Computed values

MACE-MPA-0 (machine-learned potential) gives SiC in Cm (uniaxial strain ε = -0.8% along [010]) a strain energy per atom of 0.461 meV/atom and a uniaxial stress (+ tensile, − compressive) of -1.705 GPa. PBE predicts that YScO3 in P6_3/mmc (uniaxial strain ε = +1.6% along [1-100]) has a strain energy per atom of 1.782 meV/atom and a uniaxial stress (+ tensile, − compressive) of 2.726 GPa.